{"compound": "MnFe3", "space_group": "P4/mmm, no. 123", "method": "rSCAN", "D(E) averaged from about 0.2 eV below to about 0.2 eV above E_F [states/eV per atom]": 0.933, "mean Fermi velocity ⟨v_F⟩ [10⁵ m/s]": 2.939, "degree of spin polarisation around E_F [%]": -0.39, "maximum spin magnetic moment on a single atom [Bohr magnetons]": 2.793}